First-principles data

SnGeO4 (Pnc2) was studied in PBEsol, where its lowest Γ-point phonon frequency excluding acoustic modes (imaginary reported as negative) equals 149.3 cm^-1, its mean phonon thermal conductivity κph at a temperature of 300 K equals 11.20 W/m·K and its directionally averaged lattice thermal conductivity at 300 K without isotope scattering equals 11.41 W/m·K. orthorhombic cobalt monoboride (Cmcm) (under +2.25% shear between [010] and [100]) was studied in MACE-MPA-0 (machine-learned potential) (remark: without LO-TO splitting), where its highest-frequency Γ mode without LO–TO splitting equals 670 cm^-1. orthorhombic YRuAl2 (Cmcm) was studied in PBEsol, where its lowest Γ-point phonon frequency excluding acoustic modes (imaginary reported as negative) equals 90.65 cm^-1. trigonal Sc3TiSn2N2 (P3m1) was studied in r2SCAN, where its computed Eg equals 0.0 eV. Within LDA, cubic Sr2ScSbO6 (Fm-3m) is found to have a me* of 0.57 mₑ. tetragonal InGa3P2Sb2 (P-4m2) ((001) in-plane biaxial strain of -1%) was studied in PBEsol, where its volume per atom equals 25 Å³/atom. Within BEEF-vdW, orthorhombic Mg4Te3Se (Amm2) is found to have a volume per atom of 34 Å³/atom. monoclinic strontium pyrophosphate (C2/m) was studied in MACE-MPA-0 (machine-learned potential), where its ΔHf equals -2.9 eV atom⁻¹. Within PET-MAD-S 1.6 (machine-learned potential), tetragonal Rb2AsF5 (I4mm) is found to have a bulk modulus B0 of 21 GPa. Within PBEsol, Zr3TaSi4 (Pm) is found to have a volume per atom of 17 Å³/atom. Within r2SCAN, monoclinic Zn5HgO6 (C2/m) is found to have a mean bond length between the Zn site and its 6 nearest neighbours of 2.165 Å. monoclinic Cd3PBr2Cl (Pm) was studied in PET-OMAD-S (machine-learned potential), where its volume per atom equals 32 Å³/atom. monoclinic Co2Cu5Ni (P2/m) was studied in PBEsol, where its N(E) within ~0.4 eV of EF equals 0.843 states/eV per atom, its spin polarisation in the vicinity of the Fermi level equals -43.83 %, its VRH shear modulus G equals 76.79 GPa, its modulus of elasticity (Hill average) equals 203.1 GPa, its highest zone-center phonon frequency of the computed cell equals 288.6 cm^-1 and its largest local magnetic moment (spin contribution) equals 1.575 Bohr magnetons. Within PET-OMAD-S (machine-learned potential), rhombohedral Ta5Mo2 (R-3m) (remark: without LO-TO splitting) is found to have a highest-frequency Γ mode without LO–TO splitting of 220 cm^-1. In4NAs2Sb (I-4) was studied in HSE06, where its computed Eg equals 0.0 eV. CsKBe2Br6 (Cm) (-1.5% biaxial strain in the (100) plane) was studied in HSE06, where its computed lowest direct band-gap energy E_dir equals 5.765 eV. tetragonal K2Na2SeTe (P4mm) was studied in r²SCAN0, where its volume per atom equals 32 Å³/atom. Within PBEsol, tetragonal Cu2InBSe4 (I-4) (remark: without LO-TO splitting) is found to have a highest-frequency Γ mode without LO–TO splitting of 528 cm^-1. tetragonal W3Si4 (I4/mmm) was studied in r2SCAN, where its a equals 3.182 Å, its cell parameter along the c axis equals 19.00 Å, its volumetric mass density equals 11.46 g/cm³, its nearest-neighbor distance averaged over all atoms equals 2.576 Å, its minimum first-shell distance around Si equals 2.563 Å and its longest Si bond length in the first coordination shell equals 3.182 Å. Within PET-MAD-S 1.6 (machine-learned potential), trigonal GeSi11 (P3m1) is found to have a ΔHf of 0.0 eV atom⁻¹. Within PBEsol, monoclinic Al2Ga2SnSb2Te (C2) is found to have a computed Eg of 0.6 eV. orthorhombic RbKNaTiOF5 (Imm2) was studied in HSE06, where its ΔHf equals -3.2 eV atom⁻¹. Within PBEsol, Y2ScInN4 (Cmmm) (-2.4% biaxial strain in the (001) plane) is found to have an elastic strain energy of 19.02 meV/atom and an average in-plane stress (σxx + σyy)/2 (tensile > 0) of -9.951 GPa. Within PBE0, monoclinic GaAlB2P4 (Pm) is found to have a lowest Γ-point phonon frequency excluding acoustic modes (imaginary reported as negative) of 95.67 cm^-1. Ta2MoLi (P4/mmm) was studied in r²SCAN+SOC, where its N(E) within ~0.2 eV of EF equals 0.739 states/eV per atom and its average electron speed at the Fermi level equals 3.639 10⁵ m/s. Within PET-OMat-S (machine-learned potential), tetragonal Rb2KTcO4 (I-4) (7.5 GPa) is found to have a volume per atom of 18 Å³/atom. trigonal HfZr4Se10 (P-3m1) (+1% uniaxial deformation along [11-20]) was studied in PBE0-1/3, where its computed lowest direct band-gap energy E_dir equals 2.857 eV. trigonal AgCuCl6 (P312) was studied in PBEsol, where its volume per atom equals 20 Å³/atom. Within MACE-MPA-0+D3(BJ) (machine-learned potential), tetragonal SrCaSb (I4/mmm) is found to have a lowest Γ-point phonon frequency excluding acoustic modes (imaginary reported as negative) of 61.09 cm^-1. MgBe5S2Te4 (P3m1) (-1.5% uniaxial strain along [0001]) was studied in TPSSh, where its volume per atom equals 21 Å³/atom. Within PBEsol+DMFT, rhombohedral Cu2Zn3O5 (R3m) is found to have a largest persistent d-electron local moment in the paramagnet of 0.945 Bohr magnetons and a maximum instantaneous local moment of a d shell of 0.976 Bohr magnetons. Within HSE06, rock-salt cadmium selenide (ε_biax = +2.4% in the (110) plane, all other strains zero) (remark: doubtful) is found to have a computed lowest direct band-gap energy E_dir of 1.411 eV. Measurements on CdSe (P63mc) find a band gap of 1.75 eV (n-type).